{"compound": "Ru/Cu(100) (single Ru adatom, 0.25 ML I)", "method": "transition-state theory on RPBE with r2SCAN+rVV10's prefactor", "remark": "not checked against measurements; the added element's arrangement is assumed", "rate per path of hopping in the easiest direction (25 °C) [s⁻¹]": 2.0, "rate per path of hopping in the easiest direction (100 °C) [s⁻¹]": 590, "rate per path of hopping in the easiest direction (250 °C) [s⁻¹]": 380000, "rate per path of hopping in the easiest direction (400 °C) [s⁻¹]": 1.4e+07}
{"compound": "Co/Ru(0001) (single Co adatom, 0.25 ML S)", "method": "transition-state theory on r2SCAN+rVV10", "remark": "not checked against measurements; the added element's arrangement is assumed", "rate per path of hopping in the easiest direction (25 °C) [s⁻¹]": 2.1e+06, "rate per path of hopping in the easiest direction (100 °C) [s⁻¹]": 3.7e+07, "rate per path of hopping in the easiest direction (250 °C) [s⁻¹]": 9.6e+08, "rate per path of hopping in the easiest direction (400 °C) [s⁻¹]": 5.9e+09}
{"compound": "isolated Ru adatom on W(110) with 25% Ir in the top layer", "method": "transition-state theory on r2SCAN+rVV10", "remark": "not checked against measurements; the added element's arrangement is assumed", "rate per path of hopping in the easiest direction (25 °C) [s⁻¹]": 6.7e-05, "rate per path of hopping in the easiest direction (100 °C) [s⁻¹]": 0.13, "rate per path of hopping in the easiest direction (250 °C) [s⁻¹]": 780, "rate per path of hopping in the easiest direction (400 °C) [s⁻¹]": 95000}